Computed values

Within HSE06@PBE, BiAgCs2IBr5 [I4mm] is found to have a calculated energy gap of 1.83 eV.

Within PBE, a neutral Ge vacancy in MgGeTi2O6 [R3] (40-atom cell) is found to have an avg. 1NN radial relaxation around the defect (+ outward, − inward) of 0.079 Å and a greatest distance moved by any host atom of 0.375 Å.

Ge substituting for Si (site 1 of 2) in SiO2 [P212121] (1 in 8) was studied in GLLB-SC, where its calculated largest energy gap near the Fermi level equals 8.818 eV and its calculated electronic gap between occupied and empty levels equals 8.818 eV. When undoped SiO2 (phase not stated) is measured, the band gap is 9.0 eV (indirect).

A neutral O vacancy (2-fold site) in tetragonal BaTiO3 [P4mm] (40-atom cell) was studied in PBE (remark: doubtful: the moment doesn't fit the electron count, so bands are partly filled on this k-mesh), where its total magnetization of the cell equals 1.448 μ_B and its highest spin moment of any atom equals 0.133 μ_B.

BaPSe3 [P2_1/c] was studied in HSE06@PBE, where its calculated minimum direct band gap equals 3.080 eV.

A (010)-oriented surface of Zn3MgO4 [Cm] (6.6-Å-thick slab) was studied in PBE, where its surface formation energy equals 0.99 J/m².

O substituting for N (next to 2 Mo and 4 W) in WMoN2 [Pmm2] (1 in 16) was studied in PBEsol, where its electronic density of states near the Fermi level (within about 0.4 eV) equals 0.529 states/eV per atom.

Within PBE, Se substituting for P (next to 3 Al and 1 In) in In2AlP2As [P3m1] (1 in 8) (remark: doubtful) is found to have an energy of substitution of 0.22 eV.